Computed values

When a neutral Sb vacancy (site 2 of 5) in Al6Sb5As (Pm) (24-atom cell) is calculated with HSE06 hybrid DFT, the computed gap between the highest occupied and lowest unoccupied levels is 0.000 eV.

When a neutral Si vacancy (site 2 of 3) in a sheet of Si3H (32-atom cell) is calculated with vdW-DF2, the computed gap between the highest occupied and lowest unoccupied levels is 0.000 eV.

We ran rev-vdW-DF2 on a bismuth-on-tungsten substitution (site 1 of 3) in MoSSe7W3 (P3m1) (11.1% Bi doping) and found that its computed gap between the highest occupied and lowest unoccupied levels is 0.000 eV.

We ran r2SCAN meta-GGA on a manganese-on-zinc substitution (site 2 of 3) in ordered Mg0.25Zn0.75O (Cm) (1 out of 12) and found that its computed gap between the highest occupied and lowest unoccupied levels is 0.338 eV.

When a neutral Bi-on-S antisite (next to 3 Bi, 2 In and 1 Sb) in a sheet of Bi2InSbS2Te4 (20-atom cell) is calculated with DFT-LDA, the computed gap between the highest occupied and lowest unoccupied levels is 0.000 eV.

When a neutral Ge-on-Si antisite (next to 1 Ge and 3 Si) in SnSi3Ge4 (Pm) (32-atom cell) is calculated with AM05, the computed gap between the highest occupied and lowest unoccupied levels is 0.000 eV.

When Cd2HgTe3 (P3m1) is calculated with DFT-LDA, the computed gap between the highest occupied and lowest unoccupied levels is 0.030 eV.

When an arsenic-on-antimony substitution in potassium tetraselenoantimonate (R3c) (1 out of 4) is calculated with HSE06@PBE, the computed gap between the highest occupied and lowest unoccupied levels is 2.229 eV.

We ran DFT-LDA on GaIn2N3 (P3m1) and found that its computed gap between the highest occupied and lowest unoccupied levels is 0.047 eV.

When an indium-on-germanium substitution in zinc germanium dinitride (R3m) (1 out of 7) is calculated with DFT (PBEsol), the computed gap between the highest occupied and lowest unoccupied levels is 0.000 eV.

We ran PBE0 on a vanadium-on-titanium substitution in GeO4Ti (C2/c) (1 out of 4) and found that its computed gap between the highest occupied and lowest unoccupied levels is 3.684 eV, its net magnetic moment of the simulation cell (spin only) is 1 μ_B and its maximum site-projected spin moment is 1.025 μ_B.

When a carbon-on-nitrogen substitution (site 3 of 6) in AlGaNP (Pm) (8.33% C doping) is calculated with DFT (PBE), the computed gap between the highest occupied and lowest unoccupied levels is 0.000 eV.

We ran DFT-LDA on AlInPSb (R3m) and found that its computed gap between the highest occupied and lowest unoccupied levels is 0.000 eV.

When a zirconium-on-scandium substitution (site 2 of 3) in GaN7Sc6 (Immm) (16.7% Zr doping) is calculated with DFT (PBE), the computed gap between the highest occupied and lowest unoccupied levels is 0.000 eV.

We ran DFT-LDA on a mercury-on-indium substitution in ordered In0.25Ga0.75Se (P21/m) (1 out of 4) and found that its computed gap between the highest occupied and lowest unoccupied levels is 0.000 eV.

When an arsenic-on-selenium substitution (site 3 of 4) in PtSe8Sn3 (P-3m1) (12.5% As doping) is calculated with r2SCAN meta-GGA, the computed gap between the highest occupied and lowest unoccupied levels is 0.000 eV.

We ran DFT-LDA on a neutral Zr vacancy in ZrTiS4 (P-3m1) (24-atom cell) (remark: doubtful: the moment doesn't fit the electron count, so bands are partly filled on this k-mesh) and found that its computed gap between the highest occupied and lowest unoccupied levels is 0.000 eV.

When a neutral Se-on-Hg antisite (next to 3 S and 1 Se) in Hg2Zn2S3Se (P3m1) (32-atom cell) is calculated with DFT (PBEsol), the computed gap between the highest occupied and lowest unoccupied levels is 0.122 eV.

When a neutral S-on-Mo antisite (next to 3 S and 3 Se) in Mo2SSe3 (P3m1) (24-atom cell) is calculated with PBE+D3(BJ) (remark: doubtful: the moment doesn't fit the electron count, so bands are partly filled on this k-mesh), the computed gap between the highest occupied and lowest unoccupied levels is 0.000 eV.

We ran LAK on zinc tin nitride (R3m) and found that its computed gap between the highest occupied and lowest unoccupied levels is 0.000 eV.

When a neutral iodine-site vacancy (site 2 of 2) in Cl2I2Ta (Immm) (30-atom simulation cell) is calculated with HSE06@PBE, the computed gap between the highest occupied and lowest unoccupied levels is 0.963 eV, the net magnetic moment of the simulation cell (spin only) is 1 μ_B and the maximum site-projected spin moment is 0.223 μ_B.

We ran r2SCAN meta-GGA on an arsenic-on-tellurium substitution (site 2 of 4) in ordered Cd0.75Hg0.25Te (R3m) (25% As doping) and found that its computed gap between the highest occupied and lowest unoccupied levels is 0.000 eV.

When an antimony-on-selenium substitution in NaCl-type tin(II) selenide (12.5% Sb doping) is calculated with DFT (PBEsol), the computed gap between the highest occupied and lowest unoccupied levels is 0.000 eV.

We ran DFT (PBE) on a neutral hydrogen interstitial in ordered Si0.125Ge0.875 (P-43m) (64-atom simulation cell) and found that its computed gap between the highest occupied and lowest unoccupied levels is 0.000 eV.